Computed values

Formula, Space group, System, measured, Functional, Remark, Result
Ba3P, #162, -, -, r²SCAN+rVV10, -, formation energy -0.73 eV per atom
Al2AuCuTe4, #121, -, -, DD-r²SCANH with spin-orbit coupling, -, theoretical band gap 1.23 eV
ordered Ga0.5Al0.5P, #33, -, -, DFT-r2SCAN, -, density 3.22 g/cm³; energy above competing phases 11 meV/atom; cohesive energy 3.92 eV/atom
Bi2Li4O, #65, -, -, vdW-DF3-opt2, -, formation energy -1.05 eV per atom
V3Hf2KO12, #167, -, -, r²SCAN+U, -, bulk modulus 93 GPa
ZrLa2Se5, #62, -, -, r²SCAN+rVV10, -, magnetic moment 0.00 μB per atom
PdGaO2, R-3m, -, -, "r²SCAN, from the optical spectrum", -, plasma energy of the free electrons 3.89 eV
GaHg2MgCuTe5, #20, temperature: 300, -, r²SCAN+rVV10, -, lattice thermal conductivity in its best direction at 300 K by the Boltzmann equation in r2SCAN 0.94 W/(m K); mean lattice thermal conductivity with one isotope of each element at 300 K by the Boltzmann equation in r2SCAN 0.78 W/(m K); share of the heat-carrying phonons' scattering that is by four-phonon collisions in r2SCAN with dispersion forces at 300 K 29 %; free path beyond which half of the heat is carried at 300 K by the Boltzmann equation in r2SCAN 8.9 nm; lattice thermal conductivity along a at 300 K by the Boltzmann equation in r2SCAN 0.82 W/(m K); lattice thermal conductivity along b at 300 K by the Boltzmann equation in r2SCAN 0.55 W/(m K)
KTaSe3, P63/mmc, -, -, r²SCAN+rVV10, -, magnetic moment 0.00 μB per atom
NOF3, #160, -, -, rev-vdW-DF2, -, magnetic moment 0.00 μB per atom
PtCuO2, #53, temperature: 300, -, Boltzmann equation in r²SCAN+U, without scattering by spins, mean lattice thermal conductivity in r2SCAN+U at 300 K 51.3 W/(m K); lattice thermal conductivity in its worst direction at 300 K by the Boltzmann equation in r2SCAN+U 41.65 W/(m K); ratio of the best direction's lattice thermal conductivity to the worst's at 300 K by the Boltzmann equation in r2SCAN+U 1.37
AlZn3, #166, -, -, DFT-r2SCAN, -, magnetic moment 0.00 μB per atom
CsCu2NbTe4, C2, "temperature: 300, bands: hse06, carriers: electrons, doping: 19", -, strained cells' stresses (r²SCAN+rVV10), -, "longitudinal modulus, as AMSET was given it 36 GPa"
Ti3CaN4, #166, -, -, DFT-r2SCAN, -, density 4.78 g/cm³; energy above competing phases 13 meV/atom; cohesive energy 6.19 eV/atom; states at Fermi level 0.26 per eV per atom
NaInSn3Ge2, P21212, -, -, HSEsol, -, volume 28.7 Å³ per atom
W2Na2O7, #46, -, -, "r²SCAN, harmonic", -, "lowest optical phonon at Γ (negative if imaginary) by r2SCAN 65 cm⁻¹; highest phonon at Γ without the LO shift by r2SCAN 995 cm⁻¹; lowest phonon among the waves that double the cell (negative if imaginary) by r2SCAN 24 cm⁻¹; most imaginary phonon (negative, or 0 if there is none) by r2SCAN 0 cm⁻¹; top of the phonon spectrum by r2SCAN 998 cm⁻¹; mean phonon frequency by r2SCAN 354 cm⁻¹"
Mg13Dy3, #221, -, -, "r²SCAN, Reuss's bound at 300 K", -, Reuss bulk modulus at 300 K by r2SCAN 39.6 GPa
Li2ZnAl2(CN2)5, C2221, (010) surface, -, DFT-r2SCAN, -, surface energy 0.66 J/m²
Nb3Mg2LiB12, #191, spin-orbit: if heavy, -, anisotropic Eliashberg theory in r²SCAN, -, "superconducting temperature by anisotropic Eliashberg theory in r2SCAN, with any correction for spin-orbit coupling 0.3 K"
HfSc2NaO2N2, #166, -, -, r²SCAN+rVV10, -, least plasma energy over polarisations 0.35 eV; ratio of the second-greatest to the greatest of the three principal plasma energies 1; share of sunlight that a flat surface absorbs 53 %; transmittance of daylight through a film 10 nm thick 68 %; plasmonic quality −ε1/ε2 at 633 nm 0.14; reflectance at 633 nm 42 %
BiCsS2, #15, -, -, DFT-r2SCAN, -, magnetic moment 0.00 μB per atom
ordered Pt3Ga0.5Al0.5, #225, -, -, DFT-r2SCAN, -, density 17.75 g/cm³; energy above competing phases 21 meV/atom; cohesive energy 5.63 eV/atom; states at Fermi level 0.70 per eV per atom
Ti3Cr2GeO11, #2, -, -, "r²SCAN+U, with HSE06's ε∞", -, static dielectric constant 26.4
Li2Cu9NiGa4S16, I-42m, "wavelength: 555, thickness: 200", -, "r²SCAN, for the best-conducting or the mean polarisation", -, energy of the lowest plasmon for the best-conducting or the mean polarisation 2.02 eV
Na12Sr2Ca(CN2)9, P-3m1, (11-21) surface, -, DFT-r2SCAN, perhaps lowered by a distortion, surface energy 0.80 J/m²
Tl2Ta3NbO11, C2221, (100) surface, -, DFT-r2SCAN, -, surface energy 0.76 J/m²
AlCo4Mn2Si(01-15) surface, #166, -, -, DFT-r2SCAN, -, surface energy 2.63 J/m²
MgInN2, I-42d, -, -, r²SCAN+rVV10, -, shear modulus 12 GPa; Young's modulus 36 GPa
Ag3Au3In, Cm, (31-1) surface, -, DFT-r2SCAN, -, surface energy 0.82 J/m²
Al7Ir8Mg, #221, spin-orbit: if heavy, -, "Ziman's formula (on r²SCAN's electron-phonon coupling, with PBEsol's spin-orbit correction)", -, "rise of the phonon-limited resistivity with temperature at 300 K in r2SCAN, with any correction for spin-orbit coupling 0.405 % per K"
Ta3Rh5Sm5Na3O24, #11, -, -, DFT-r2SCAN, -, formation energy -2.58 eV per atom
alpha-PbO2-type SnO2, Pbcn, temperature: 300, "SnO2 (P42/mnm): thermal conductivity = 0.295 W/(cm K) (ceramic, 314.6 K, 98 wt% SnO2, bulk density 6.62 g/cm3)", Boltzmann equation in r²SCAN, -, "mean lattice thermal conductivity at 300 K by the Boltzmann equation in r2SCAN 27.99 W/(m K); lattice thermal conductivity in r2SCAN at 300 K in the worst direction 25.1 W/(m K); ratio of the best direction's lattice thermal conductivity to the worst's at 300 K by the Boltzmann equation in r2SCAN 1.24; mean width of the phonons, as a share of their frequency, at 300 K by the Boltzmann equation in r2SCAN 0.70 %; share of the lattice thermal conductivity that is tunnelling between modes at 300 K by the Boltzmann equation in r2SCAN 0.95 %"